DFT results

| formula | symmetry | functional | result |
|---|---|---|---|
| GaTiSbO6 | P42nm | HSE06 | calculated minimum direct energy gap 3.43 eV; calculated band-gap energy (incl. SOC) 3.43 eV; calculated lowest direct energy gap with spin–orbit effects 3.43 eV |
| cubic Na6 O9 Se2 | No. 225 | HSE06 | calculated minimum direct energy gap 3.31 eV; calculated band-gap energy (incl. SOC) 3.30 eV |
| tetragonal O2 V1 | No. 87 | HSE06 | calculated minimum direct energy gap 2.59 eV |
| orthorhombic Rb2 Se5 U2 | No. 64 | r2SCAN+rVV10 | calculated minimum direct energy gap 0.47 eV |